DFT results

tetragonal SnPd2Ag in P4mm, no. 99
functional: GGA-PBEsol
remark: doubtful: the cell is unstable against strain in DFT
c11: 124.4 GPa
c12: 140.7 GPa
c13: 117.9 GPa
c33: 207.9 GPa
c44: 30.75 GPa

trigonal PtAgCsF6 in P312, no. 149
functional: PET-MAD-S 1.6+D3(BJ) (machine-learned potential)
c11: 33.92 GPa
c12: 34.02 GPa
c13: 19.19 GPa
c33: 27.45 GPa
c44: 10.41 GPa

trigonal InAgAu2Ni in P3m1, no. 156
functional: PET-OMat-S (machine-learned potential)
c11: 124.3 GPa
c12: 109.9 GPa
c13: 74.35 GPa
c33: 149.1 GPa
c44: 22.23 GPa

tetragonal GaInYLu in P4mm, no. 99
functional: GGA-PBEsol
c11: 92.01 GPa
c12: 39.26 GPa
c13: 71.02 GPa
c33: 72.68 GPa
c44: 48.74 GPa
unscreened plasma energy averaged over polarisation directions: 4.300 eV

tetragonal NbLuS4 in I4_1/a, no. 88
functional: PET-OMAD-S (machine-learned potential)
remark: doubtful: the cell is unstable against strain in DFT
c11: 82.42 GPa
c12: 79.55 GPa
c13: 40.27 GPa
c33: 70.60 GPa
c44: -0.48 GPa

CaBeZnTe3 in P3m1
functional: PET-MAD-S 1.6 (machine-learned potential)
remark: doubtful: the cell is unstable against strain in DFT
c11: 54.52 GPa
c12: 28.51 GPa
c13: 22.53 GPa
c33: 97.03 GPa
c44: -79.18 GPa

hexagonal NaBrF2 in P6_3/mmc, no. 194
functional: PET-MAD-S 1.6 (machine-learned potential)
remark: doubtful: the cell is unstable against strain in DFT
c11: 39.25 GPa
c12: 13.86 GPa
c13: 22.98 GPa
c33: 82.42 GPa
c44: -9.33 GPa

tetragonal SnCdZnMgSe4 in I-4, no. 82
functional: GGA-PBEsol
remark: doubtful: the cell is unstable against strain in DFT
c11: 55.63 GPa
c12: 42.15 GPa
c13: 43.63 GPa
c33: 58.42 GPa
c44: -17.51 GPa